Within r2SCAN with HSE06 band edges, Si on N's site in Li3BN2 (space group P21/c) (site 4e at 0.49 0.2 0.13) (remark: further charges may be stable) is found to have a transition level above valence band (+3/+1) of 1.36 eV, a transition level below conduction band (+3/+1) of 3.34 eV, a transition level above valence band (0/-1) of 2.67 eV and a transition level below conduction band (0/-1) of 2.03 eV.